Computed values

crystal	case	functional	remark	result
V_Si near the Si₂N₂O/Si(001) interface	0.9 Å into the Si from interface 2, at a site bonded to 1 N + 1 O + 2 Si	TASK	one site in one model; includes a wider rearrangement of the stack; the carrier is trapped on other atoms nearby; a broken-symmetry spin state; the same calculation in HSE06 missed its lab check	effective Hubbard correlation energy U of the defect at charge -1 0.47 eV
zircon (ZrSiO₄)	Y_{Zr}-Y_{Zr} associate, charge-state-specific ground-state geometry	DFT-HSE06	the supercell may bias an open shell's anisotropy; not checked against measurements	algebraically smallest eigenvalue of Pij, the elastic dipole tensor, in the -1 charge state with EF at the valence-band edge (positive if the crystal expands) 22.7 eV; elastic dipole P_mid (intermediate eigenvalue, positive for outward expansion of the crystal), charge -1, EF = VBM 25.3 eV; largest principal value of the elastic dipole tensor in charge state -1 with the Fermi level at the VBM (positive for lattice expansion) 26.3 eV
reaction Si(CH₃)₂(OSiH₃)(CH₂CH₂CF₃) + HF → SiF(CH₃)₂(CH₂CH₂CF₃) + SiH₃(OH) in aqueous solution	pure water as a continuum only, non-dissociated solutes at 1 mol/L	ωB97M-V/SMD//B3LYP-D4	checked against only a few measurements; the continuum hydrates HF too weakly	reaction free energy at 25 °C -33.1 kJ/mol; electronic reaction energy -28.2 kJ/mol
single Pt atom adsorbed on the Cu(100) surface at a biaxial tensile strain of 3%	-	r2SCAN+rVV10	-	shortest distance to an Cu atom at the transition state of the lowest-barrier hop 2.33 Å; transition-state height above the clean surface's topmost atom, for the lowest-barrier hop 1.67 Å; Bader charge at the transition state for the most favourable hop -0.52 e; magnitude of the adatom's Hirshfeld spin moment at the transition state of the lowest-barrier hop 0.00 Bohr magnetons